TiN(111), with a full layer of O in the places of the next N, and H on one O in three, (cyclopentadienyl)tris(dimethylamido)hafnium adsorbed, 0.93 nm² cell | transition-state theory on optB88-vdW//r²SCAN+rVV10 (remark: not checked against measurements; crowded by its periodic images) | Arrhenius E_des for intact molecular desorption at 250 °C: 1.55 eV | log10 k_des (k_des in s⁻¹) for desorption of the intact molecule at 150 °C: 2.9 | log10 k_des (k_des in s⁻¹) for desorption of the intact molecule at 250 °C: 6.4 | log10 k_des (k_des in s⁻¹) for desorption of the intact molecule at 350 °C: 8.8 | log10 k_des (k_des in s⁻¹) for desorption of the intact molecule at 450 °C: 10.5
free pair of neutral argon and scandium atoms, lowest electronic state obtained, classical binary collision, repulsive part of the potential only, energy in the centre-of-mass frame | scalar-relativistic LDA (remark: not checked against measurements) | diffusion cross section at 100 eV: 3.50 Å² | diffusion cross section at 300 eV: 1.98 Å² | diffusion cross section at 1000 eV: 0.932 Å² | diffusion cross section at 3000 eV: 0.411 Å²